With r2SCAN meta-GGA, we obtain for intergranular diffusion of Al along the Σ5 (310)[001] symmetrical tilt boundary in fcc Rh (remark: this method missed its lab check) an energy barrier for migration along [001] of the pair formed by Al on a Rh site and a Rh vacancy of 0.87 eV, an energy barrier for migration along [1-30] of the pair formed by Al on a Rh site and a Rh vacancy of 0.93 eV and a migration activation energy Em of interstitial(cy) Al parallel to [1-30] of 2.00 eV.